Formula & Symmetry & System & Functional & Result \\
\hline
AlCrS$_{3}$ & Cmc2$_{1}$ & in the CrAlSe$_{3}$ lattice & r2SCAN & net magnetization 0.6 μB per atom \\
CaPtRuSi$_{2}$ & I$\bar{4}$m2 & - & PBEsol & second-order elastic constant C$_{33}$ 223.8 GPa; second-order elastic constant C$_{44}$ 78.15 GPa; intraband plasma frequency ω$_{p}$ (isotropic average) 4.358 eV; unscreened plasma energy in the basal plane 4.068 eV; Drude plasma frequency for light polarized along c 4.888 eV; bulk resistivity × MFP, directional mean 16.29 10⁻¹⁶ Ω m² \\